DFT results

When S₂SnTe₂Ti (Imm2) is calculated with PET-MAD-S 1.6 (machine-learned potential), the cell volume per atom is 27 Å3/atom.
When the Fe-Co-Pt compound FeCoPt₆ (Fm3̄m) is calculated with r²SCAN+rVV10, the N(E) within ~0.4 eV of E_F is 0.736 states/eV per atom, the spin polarization ratio near the Fermi energy is -17.66 % and the largest atomic spin magnetic moment is 3.510 μB.
We ran r²SCAN+rVV10 on a sheet of WSeTe (Pmmn) (1 layer) and found that its computed bandgap energy is 1.3 eV.
We ran r2SCAN meta-GGA on Sc3Cu3SeS5 (P31m) and found that its bulk modulus B_0 is 88 GPa.